| Compound | Symmetry | System | Method | Remark | Result | experiment |
|---|---|---|---|---|---|---|
| WC-type niobium nitride(11-20) slab | P-6m2 | 7.3 Å slab | r2SCAN | - | WF 4.13 eV | NbN (phase not stated): work function 3.92 eV |
| ordered Ge0.25Si0.75 | P3m1 | Vac_{Ge}^{0} defect (site 1 of 3), 48-atom cell, Si-rich growth conditions | r2SCAN+rVV10 | doubtful: it includes the strain energy of another functional's geometry | formation energy 3.94 eV | - |
| rocksalt sodium bromide | Fm-3m | Li_{Na} defect, 1 in every 16 substituted | PBEsol | - | substitution energy 0.13 eV | - |
| rocksalt cesium chloride(001) slab | - | 13.8 Å slab | PBEsol | - | surface formation energy 0.10 J/m2 | - |
| cadmium chloride | R-3m | 2D sheet, 1L | PBE+D3(BJ) | doubtful | orientationally averaged effective hole mass (harmonic average) 1.108 m_0 | - |
| ordered AlP0.5As0.5(11-20) slab | R3m | 9.9 Å slab | HSE06 | - | E_vac − E_VBM 5.96 eV | - |
| NbWMo2S8 | Pmm2 | Vac_{Mo}^{0} defect (site 1 of 2), 24-atom cell, μi = μi(pure element) | MACE-MPA-0 (machine-learned potential) | doubtful: it includes the strain energy of another functional's geometry | formation energy 4.89 eV | - |
| ScAgO2 | P6_3/mmc | Ag_{Sc}^{0} defect, 32-atom supercell | PBE | - | mean outward displacement of first-shell atoms from the defect site 0.101 Å; largest displacement magnitude among host-lattice atoms 0.101 Å | - |
| rocksalt vanadium carbide(001) slab | - | 4.1 Å slab | PBEsol | - | WF 4.01 eV | VC (Fm-3m): work function 3.85 eV (298 K) |
| C | Fd-3m | (110) surface, 3.8 Å film, hydrogen-capped | HSE06 | - | calculated band gap 3.58 eV | bulk C (diamond, Fd-3m): band gap 5.4 eV (298 K) |
| AgCoAl | I4mm | - | PBEsol | - | D(E) averaged from about 0.2 eV below to about 0.2 eV above EF 0.482 states/eV per atom; avg. Fermi velocity vF 4.245 10⁵ m/s | - |
| ordered AlSe0.25S0.75 | P3m1 | - | PBE+D3(BJ) | - | lattice constant a 3.592 Å; lattice constant c 15.87 Å | - |